Calculations on tricarbonyl(trimethylenemethane)ruthenium adsorbed on a full inhibitor layer of butyltrihydroxysilane (bound by Si(nBu)(OH)3 → SiC4H11O3* + H*; 2.8 per nm²) on methylated amorphous SiO2 with 2.8 × 10¹⁴ Si-CH3/cm² and 1.4 × 10¹⁴ OH/cm² (SiOCH model) (1.45 nm² surface unit cell) with transition-state theory on optB88-vdW//r2SCAN+rVV10 (remark: not checked against measurements; one patch of a glass that a learned potential made; the slab may have a lower form; with estimated vibrations) yield an Arrhenius E_a for molecular desorption at 250 °C of 0.71 eV, a base-10 logarithm of the rate constant for desorption of the intact molecule in s⁻¹ at 150 °C of 9.1, a base-10 logarithm of the rate constant for desorption of the intact molecule in s⁻¹ at 250 °C of 10.8 and a base-10 logarithm of the rate constant for desorption of the intact molecule in s⁻¹ at 350 °C of 11.8.